Simulation summary

formula	symmetry	system	method	surface energy per unit area [J/m²]
MgCdZn2O4	Pmn21	(120) surface	r2SCAN	1.16
Ba$_2$HfS$_4$	I4/mmm, tetragonal	(100) slab	r2SCAN+rVV10	0.67
Hf6CN2	P-31m	(10-12) surface	r2SCAN	2.12
Hf$_4$MoIr$_3$	Im-3m, cubic	(110) slab	r2SCAN	2.16